Crystal, Space group, Case, Functional, Remark, Result
gas-phase reaction Ir(dmae)3 → Ir(dmae)2 + dmae, -, dmae: 2-dimethylaminoethoxo, PBE0-D3(BJ), not checked against measurements; the functionals disagree widely, "bond-breaking enthalpy at 298 K 194.5 kJ mol⁻¹; ΔrS(298 K, 1 bar) 264 J/(mol K)"
"restructured, hydroxylated h-La2O3(0001) surface bearing OH, after OH-to-Br exchange at 10.0 sites per nm²", -, cell area 1.20 nm², r2SCAN+rVV10, "a rebuilt layer, which a real surface needn't reach; from a provisional projection", "Br-La ICOHP (avg.), added Br attached to 2 La -2.62 eV; average Br–La ICOBI of added Br atoms coordinated to 2 La 0.48"
the fcc Rh(111) / 12.4 Cl atoms per nm² / fcc Rh(111) junction, -, "listed from the bottom up, close-packed rows parallel, the two leads twinned", LAK + Landauer transport, "the same calculation in r2SCAN missed its lab check on sharp joins of pure metals; an idealized interface; tunneling, so only an order of magnitude", "Sharvin-corrected specific resistance 57.8 fΩ m²; ⟨R⟩, average electron reflection probability 99.2 %; ballistic Landauer conductance per unit area 0.01716 ×10¹⁵ S/m²"
methylated a-SiO2 (SiOCH model) with 2.8 Si-CH3 and 1.4 OH per nm², -, "inhibitor layer of (dimethylamino)dimethyl(3,3,3-trifluoropropyl)silane (bound by SiMe2(C2H4CF3)(NMe2) + H* → SiC5H10F3* + C2H7N), supercell area of 1.45 nm²", rev-vdW-DF2//r2SCAN+rVV10, r2SCAN+rVV10 missed its lab check on layers' densities and losses; another form might fill its gaps; one patch of a glass that a learned potential made; the slab may have a lower form, "differential adsorption reaction energy per molecule, 0 → 0.7 molecules/nm² (negative = exothermic) -1.11 eV; differential adsorption reaction energy per molecule, 0.7 → 1.4 molecules/nm² (negative = exothermic) 0.30 eV"
orthorhombic Si2CN4, Aea2, Sb_Si center, HSE06, this charge state isn't settled, "nearest-neighbour distance d_NN of Sb (neighbour: N), charge -3 2.01 Å; Δr(Sb) from the lattice site, q = -3 0.92 Å"
"(La, Sc) co-doped Ruddlesden-Popper Sr2TiO4 (1 La on Sr sites and 1 Sc on Ti sites per 4 formula units)", -, "lowest arrangement found, stress-free, space group P1, the ideal Ruddlesden-Popper cell's axes a ≤ b", PBEsol, not checked against measurements; includes local shifts around the defects, average a-axis polar displacement of titanium atoms 0.003 Å; average polar displacement of Ti along b 0.014 Å; site-averaged Ti polar displacement δ_c 0.027 Å
clean (0001) facet of Ru, -, "reaction Ru(dmpd)2 → C14H21Ru* + H* (by C-H scission; Ru(dmpd)2 = bis(2,4-dimethylpentadienyl)ruthenium) at a full inhibitor layer of bis(dimethylamino)dimethylsilane (bound by SiMe2(NMe2)2 → SiC6H17N2* + ½ H2; 1.9 per nm²), less one molecule per cell,, supercell area of 1.57 nm²", r2SCAN+rVV10, "not checked against measurements; a spectator ligand has slipped on or left its metal; the inhibitors move aside, over an unknown barrier", reaction energy from the separated reactants to the adsorbed products -1.36 eV
aqueous oxidation of the Si-H bond of Si(SiH3)(NH2)(OH)-H (a cluster model of silicon with nitrogen) by peracetic acid, -, "3 more waters included explicitly, 1 mol dm⁻³ etchant, oxidation proceeds stepwise", r2SCAN-D4/SMD//B3LYP-D4, "this method missed its lab check; the change with temperature is unreliable; probably overstates the barrier, as another protonated group would leave first", per-bond log10 TST rate (rate in s⁻¹) for 1 M etchant at T = 80 °C 7.1
the reaction CN* → C* + N* on N/Ti-terminated TiN(100), -, -, RPBE//rev-vdW-DF2, not checked against measurements, reaction energy for separately adsorbed reactants and products 3.04 eV
solid Ir(C5Me5)(cod), -, "hypothetical P21/c molecular crystal with 4 formula units in the primitive cell, packing taken from the Co analog", rev-vdW-DF2, -, mean Ir-C bond length 2.196 Å; smallest intermolecular C–H separation 2.61 Å; shortest nonbonded H...H distance between molecules 2.14 Å; shortest nonbonded C...C distance between molecules 3.38 Å
the aqueous cleavage of the Sn-O bond of Sn(OH)3-OSn(OH)3 (a cluster model of SnO2) by HF, -, "no further explicit waters, etchant at 1 mol/L, a path on which the metal first binds the new group", r2SCAN-D4/SMD//B3LYP-D4, "this method missed its lab check; includes the metal's uptake of water; the metal may hold too few waters; forms with a further bridge, which can be much lower, were left out", "reactant-complex free energy at 25 °C, referenced to the free reactants -7.7 kJ mol⁻¹; relative free energy ΔG of IM1 at 25 °C (bond still intact, new ligand other than water at the metal centre, separated reactants taken as zero) -59.9 kJ mol⁻¹; G_rel of the 2nd TS (H transfer, 25 °C, reference: reactants at infinite separation) -3.1 kJ mol⁻¹; G(INT2) − G(separated reactants) at 25 °C (bond intact, new non-aqua ligand on the metal) -54.2 kJ mol⁻¹; ΔG(separated reactants → Sn-O cleavage TS3) at 25 °C -9.6 kJ mol⁻¹; Gibbs free energy change from the separated reactants to the product complex at 25 °C -15.0 kJ mol⁻¹"
CH2N adsorbed on Si-terminated C54-TiSi2(111), -, -, r2SCAN+rVV10//rev-vdW-DF2, the same calculation in rev-vdW-DF2 missed its lab check, "formation energy taking CH4(g), NH3(g) and H2(g) as reference states 1.45 eV"
bare Cu(111), -, "Ga atom (in ClGa; bonded to Cl, and to 3 Cu of the surface) of reacted GaCl3 (split into ClGa (on Cu) and 2 × Cl (on Cu)), coverage 1.14 per nm²", r2SCAN+rVV10, other products may be lower, d_Ga-Cl 2.12 Å; shortest adsorbate–surface Ga–Cu distance 2.38 Å; d_max(Ga–Cu) to the surface 2.43 Å; Δz above the uppermost heavy atom of the adsorbate-free surface 1.9 Å
cubic GaAs, F-43m, "silicon at a substitutional arsenic site at the extrinsic stacking fault on the (111) plane, net charge -1, measured from its energy in the bulk on whichever side of the polar fault is lower in energy", PBEsol on rescaled r2SCAN geometries (VASP), not checked against measurements; uncertain by about 0.005 eV from the potential step across the fault, "site energy ΔE in a cubic stacking environment, 1.2 Å from the centre of the planar defect towards the cation-terminated face 0.009 eV; relative defect energy ΔE at a hexagonal (h) site 2.0 Å from the fault mid-plane towards the anion-polar face 0.023 eV; relative energy of the site in a cubic-stacked layer 5.3 Å from the fault centre towards the anion-terminated face 0.008 eV"
"slab model of the tetragonal HfO2 (110) surface (P42/nmc, free-standing, 6 cation layers)", -, "indices for (a, b, c) = (3.6, 3.6, 5.2) Å, substitutional NH on O sites, 2 per 26 Å² on each side", r2SCAN+rVV10, not checked against measurements; it may have no barrier to the lower form; sensitive to the arrangement of H; only metastable; the k-mesh can miss a band edge, bulk-referenced electron affinity (average of the two surfaces) 1.38 eV
formation of Al(CH3CH(CH2)CH3)2* and CH3CH(CH2)CH3* from Al(CH3CH(CH2)CH3)3* on the Al3Sc(111) slab with both Al and Sc in the terminating layer, -, -, RPBE//rev-vdW-DF2, "the reactant is unbound in this method, so this means little", activation energy from the adsorbed reactant 0.31 eV